First-principles data

According to DFT (r2SCAN), a (010)-oriented surface of Ba$_{2}$Au$_{6}$AgZn in C2/m, No. 12 (13.8 Å film) has a work function Φ of 3.94 eV.

At the DFT-LDA level, a (11-20)-oriented surface of In$_{5}$P$_{4}$As in R-3m, No. 166 (5.8 Å film) shows a work function Φ of 4.86 eV.

At the DFT (r2SCAN) level, a (10-10)-oriented surface of Y$_{3}$AuAl$_{3}$Si$_{2}$ in P-62m, No. 189 (12.0 Å film) shows a work function Φ of 2.86 eV.

At the r2SCAN+SOC level, the (100) surface of La2Ru2Al in Immm (4.0 Å film) shows a work function Φ of 2.78 eV.

According to DFT (r2SCAN), a (001)-oriented surface of MgAgBi in P4/nmm, No. 129 (13.7 Å film) (remark: doubtful) has a work function Φ of 3.70 eV.

At the DFT-LDA level, the (001) surface of In2PSb in P21/m (10.8 Å film) shows a work function Φ of 4.35 eV.

At the DFT (r2SCAN) level, a (100)-oriented surface of BaAu$_{2}$GaGe in P4/nmm, No. 129 (9.2 Å film) shows a work function Φ of 3.65 eV.

According to DFT (PBEsol), a (010)-oriented surface of Pb$_{5}$CdS$_{6}$ in C2/m, No. 12 (6.2 Å film) (remark: doubtful) has a work function Φ of 4.33 eV.